First-principles data

crystal & symmetry & case & theory & remark & result \\
\hline
Cs$_{3}$Li$_{3}$As$_{2}$ & R-3m, #166 & Li-site Pb (Pb$_\text{Li}$), 1 out of 12 & TASK & - & total spin magnetic moment of the cell 1.002 μ_B; maximum spin magnetic moment on a single atom 0.234 μ_B \\
Zn$_{2}$Mo$_{3}$O$_{8}$ & P6$_{3}$mc, #186 & Zn-site vanadium (4-fold site), 1 out of 4 & MS0 & doubtful: a label or description may not fit the structure that was computed & total spin magnetic moment of the cell 3 μ_B; maximum spin magnetic moment on a single atom 1.826 μ_B \\
H2MnOCl2 & Pnma & P substituting for O, 25% P & AM05+U & doubtful: the moment doesn't fit the electron count, so bands are partly filled on this k-mesh & total spin magnetic moment of the cell 20.2 μ_B; maximum spin magnetic moment on a single atom 4.626 μ_B \\
OsCl4 & Cmmm & V substituting for Os, 1 in 6 & rVV10 & - & total spin magnetic moment of the cell 1 μ_B; maximum spin magnetic moment on a single atom 1.139 μ_B \\
LaZrNO$_{2}$ & Pnma, #62 & N-site C (C$_\text{N}$), 1 out of 8 & LDA & doubtful & total spin magnetic moment of the cell 0.274 μ_B; maximum spin magnetic moment on a single atom 0.156 μ_B \\
CsK2Br3 & P-3m1 & S substituting for Br (next to 6 K), 1 in 12 & vdW-DF-cx & - & total spin magnetic moment of the cell 1 μ_B; maximum spin magnetic moment on a single atom 0.918 μ_B \\
MgZnMo$_{2}$N$_{4}$ & P-3m1, #164 & neutral N vacancy defect (Vac$_\text{N}$) (next to 3 Mg and 3 Mo), 32 atoms/cell & BEEF-vdW & - & total spin magnetic moment of the cell 0.918 μ_B; maximum spin magnetic moment on a single atom 0.281 μ_B \\
Y$_{4}$S$_{3}$O$_{4}$ & Amm2, #38 & O-site F (F$_\text{O}$) (site 2 of 3), 1 out of 12 & r²SCAN & doubtful & total spin magnetic moment of the cell 1 μ_B; maximum spin magnetic moment on a single atom 0.173 μ_B \\
cubic H$_{6}$IrK$_{2}$Rb & Fm$\bar{3}$m & substitutional strontium on the rubidium site (SrRb), 1 in every 4 substituted & PBEsol & doubtful & total spin magnetic moment of the cell 0.407 μ_B; maximum spin magnetic moment on a single atom 0.039 μ_B \\
indium orthotantalate (InTaO$_{4}$) & Pnc2, #30 & In-site Hg (Hg$_\text{In}$), 1 out of 4 & PBEsol & - & total spin magnetic moment of the cell 1 μ_B; maximum spin magnetic moment on a single atom 0.232 μ_B \\
AlH3 & Cmcm & neutral H vacancy (site 2 of 4), 72-atom cell & PBEsol & - & total spin magnetic moment of the cell 1 μ_B; maximum spin magnetic moment on a single atom 0.034 μ_B \\
Fe$_{3}$Co$_{4}$Al & P4/mmm, #123 & Co-site Ru (Ru$_\text{Co}$), 1 out of 16 & PBEsol & doubtful & total spin magnetic moment of the cell 55.19 μ_B \\